[r²SCAN molecular dynamics] Si(111) with an on-top Cl monolayer (one per top Si) in which F replaces Cl at an areal density of 2.6 nm⁻², recoil ejection of SiF from the surface, kick along the outward normal to the group SiF as a whole, which has 3 Si-Si bonds to the surface and whose Si lies 2.06 Å below the highest atom, 1.15 nm² cell at 0 K, one trajectory after a recoil of 7.731 eV: rise of the SiF (at 109.73 fs) = 3.50 Å, rise of the SiF (at 135.88 fs) = 4.03 Å